formula, symmetry, method, result
elpasolite Rb2KNiF6, -, DFT-r2SCAN, density of states N(E) averaged over approximately EF ± 0.4 eV 0.277 states/eV per atom; degree of spin polarisation around EF 99.92 %; maximum site-projected spin moment 0.946 Bohr magnetons
Ti2Mo3Si4, "P2_1/c, #14", vdW-DF2, density of states N(E) averaged over approximately EF ± 0.4 eV 0.732 states/eV per atom